Calculated properties

According to r2SCAN, N$_{3}$OTi$_{4}$ (Pm$\bar{3}$m, #221) has a D$_{calc}$ of 5.44 g/cm^3, a decomposition energy ΔE$_{d}$ (compound minus competing phases) of 59 meV per atom, a crystal binding energy relative to isolated atoms of 6.59 eV atom⁻¹ and a N(E$_{F}$) of 0.47 per eV per atom.

At the an optimally tuned hybrid (PBE-based, with a spin-orbit correction) level, AgInSiS4 (I-4) shows a calculated direct–fundamental bandgap difference (optimally tuned hybrid functional) of 0.35 eV.

According to r2SCAN, intermetallic PuCu$_{4}$Al (Cmmm, #65) has an E$_{form}$ of -0.21 eV atom⁻¹.

According to r2SCAN, intermetallic Ti$_{2}$TcFe (Fm$\bar{3}$m, #225) has a D$_{calc}$ of 7.43 g/cm^3, a decomposition energy ΔE$_{d}$ (compound minus competing phases) of 6 meV per atom, a crystal binding energy relative to isolated atoms of 5.45 eV atom⁻¹ and a N(E$_{F}$) of 0.47 per eV per atom.